DFT results

- tetragonal CoFe₅Ni₄ (space group P4/m), (101) surface, 8.9 Å film: HSE06 computed band gap 0.0 eV